Simulation summary

MACE-MPA-0 (machine-learned potential) predicts that Zn_Mg× in orthorhombic ordered Mg0.25Zn0.75O (Pmm2) (32-atom cell, chemical potentials of the pure elements) has a ΔEf of 2.38 eV.

PET-OMat-S (machine-learned potential) gives monoclinic Co2Si2TiV (P2_1/m) a Voigt–Reuss–Hill shear modulus of 98.70 GPa and a VRH-averaged elastic modulus E of 252.0 GPa.

GFN1-xTB (tight binding) gives rhombohedral As3Ga4InP2 (R3m) a K0 of 63 GPa.

DFT (PBEsol) gives a neutral Ga vacancy in calcite-type GaBO3 (R-3c) (40-atom cell) a net spin magnetisation per cell of 3.001 Bohr magnetons and a largest local magnetic moment (spin contribution) of 0.257 Bohr magnetons.

DFT (PBE) gives W2MoGeSi5 (Cm) (remark: doubtful) a density of states N(E) averaged over approximately EF ± 0.2 eV of 0.103 states/eV per atom.

DFT (r2SCAN) gives an orthorhombic HfNZr(100) slab (Pmn2_1) (4.9 Å thick) a density of states N(E) averaged over approximately EF ± 0.2 eV of 0.865 states/eV per atom.

DFT (PBE) predicts that a (001) slab of orthorhombic GeTe (germanium telluride) (Pnma) (6.4 Å thick) has a CBM depth below vacuum of 4.13 eV. As measured, GeTe (R3m) has an electron affinity of 4.2 eV (2e+20 carriers per cm³, from Al-Al2O3-GeTe junction, tunnelling).

r2SCAN+rVV10 predicts that a wolframite indium tantalate(010) slab (11.6 Å thick) has a surface energy σ of 1.17 J/m^2.

DFT (PBEsol) predicts that Ga3Al3As2Sb4 (Cm) has a cell length a of 22.00 Å, a b lattice parameter of 4.239 Å, a unit-cell parameter c of 7.339 Å and a conventional-cell β of 109.4 °.

PET-OMAD-S (machine-learned potential) gives a trigonal AlInNSb(11-20) slab (P3m1) (7.7 Å thick) a surface energy σ of 0.19 J/m^2.

DFT (PBE) predicts that Mg2InGa3O8 (R-3m) has a mass density of 5.202 g/cc, a mean nearest-neighbour distance of 2.025 Å, a cell length a of 6.045 Å, a unit-cell parameter c of 15.15 Å, a mean interatomic distance between gallium and its 6 nearest neighbouring atoms of 2.043 Å and a mean interatomic distance between indium and its 6 nearest neighbouring atoms of 2.164 Å.

DFT (LDA) gives tetragonal Pb4S4SeSn4Te3 (I4/mmm) a mass density of 7.178 g/cc, a mean nearest-neighbour distance of 2.984 Å, a cell length a of 8.503 Å, a unit-cell parameter c of 12.12 Å, a mean interatomic distance between selenium and its 6 nearest neighbouring atoms of 2.946 Å and a mean interatomic distance between tellurium and its 6 nearest neighbouring atoms of 3.037 Å.